Calculated properties

Within HSE06 on r2SCAN geometries, an O atom (bonded to 3 In and 1 Ga; 2.75 Å from the defect) at an O vacancy (charge +2; the missing O was bonded to 4 In; nearest metals In at 2.3 Å, In at 2.4 Å, In at 2.5 Å, In at 2.8 Å and In at 3.0 Å) in a-In-Ga-O (cation ratio In:Ga = 2:1) (remark: such values missed their lab check; a learned potential made the glass) is found to have a ¹⁷O C_Q of -2.71 MHz.
the reaction Si2H6* → SiH3SiH2* + H* on Si-terminated Mo3Si(110) precovered with 17.0 O per nm² (1.35 nm² cell) was studied in optB88-vdW//rev-vdW-DF2 (remark: the same calculation in rev-vdW-DF2 missed its lab check on clean surfaces' barriers; the surface itself rearranges; the layer rearranges into a lower form than its reference; it may split as it lands; the layer has a lower arrangement that the search missed; the barrier may be too high, as the path starts above the reactants' lowest state; counts from the reactant's rearranged layer; the top may be too high, as its layer is in a higher form than the reactant's; the search may have missed a lower arrangement of the layer; may include a further rebuilding of the surface), where its energy barrier for the surface reaction from the adsorbed initial state equals 4.46 eV.
The reaction N-TaCl4* + H → N-TaCl3* + HCl (ligand's removal by a hydrogen atom; following N-H* + TaCl5 → N-TaCl4* + HCl; the grafted Ta is bonded to one N of the surface) on θ-TaN(0001) with 1 ML NH on the bulk-continuation N sites (0.89 nm² cell) was studied in r2SCAN+rVV10, where its net Bader charge of the reacting Ta atom at the saddle point equals 2.45 e, its net Bader charge of the reacting Cl atom at the saddle point equals -0.49 e and its net Bader charge of the reacting H atom at the saddle point equals 0.03 e.
Within rev-vdW-DF2, gaseous Mn(C5H4tBu)2 (from the crystal with space group P21/c, 2 formula units per primitive cell) is found to have a lowest harmonic vibrational wavenumber of 26 cm^-1.
The recoil ejection of AlF from the surface of restructured form of amorphous Al2O3 with OH, subsequently with OH swapped for F at 5.4/nm² (kick along the outward normal to the group AlF as a whole, which has 2 Al-O and 2 Al-F bonds to the surface and whose Al lies 1.39 Å below the highest atom, 1.11 nm² cell at 0 K, one trajectory after a recoil of 12.31 eV, the departing fragment being the kicked atoms with any ligands that hung on them, less any that have broken away) was studied in r2SCAN molecular dynamics (remark: a learned potential made the glass), where its normal kinetic energy of the departing fragment at 103.99 fs equals 0.85 eV and its normal kinetic energy of the departing fragment at 139.99 fs equals 0.29 eV.
the gas-phase reaction V(nPr)Cl3 → VCl3 + nPr was studied in a collision-limit estimate on CCSD(T)//PBE0-D3(BJ) (remark: not checked against measurements; the program warned about an electronic state), where its log10 k∞ (s⁻¹), upper bound, 200 °C equals -1.0, its log10 k∞ (s⁻¹), upper bound, 300 °C equals 2.6 and its log10 k∞ (s⁻¹), upper bound, 400 °C equals 5.1.
Ru_Al at the coincidence-site-lattice interface between Al-terminated θ-CuAl2(001) and Ta-terminated WC-type TaN(0001) (one solute atom per 1.08 nm², matched at 3:15 surface cells, rotated by 15°, TaN strained by 0.1% and -3.7%) was studied in DFT (r2SCAN) (remark: not checked against measurements; an idealized interface, with no sites tried inside the TaN), where its E_seg at the most stable segregation site, relative to a substitutional site in bulk CuAl2 (negative if bound) equals -1.12 eV.
the reaction Ir(CH2CH)(C2H4)(acac)* → Ir(C2H4)(acac)* + CH2CH* on Ir(100) (acac: acetylacetonate) was studied in harmonic transition-state theory on r2SCAN+rVV10//rev-vdW-DF2 (remark: the same calculation in rev-vdW-DF2 missed its lab check on barriers), where its 200 °C forward rate constant, log10(k/s⁻¹) equals 4.8, its 300 °C forward rate constant, log10(k/s⁻¹) equals 6.3, its 400 °C forward rate constant, log10(k/s⁻¹) equals 7.4 and its log₁₀(k_−1/s⁻¹), reverse step, per site with θ = 1 for each reacting adsorbate, T = 300 °C equals 1.0.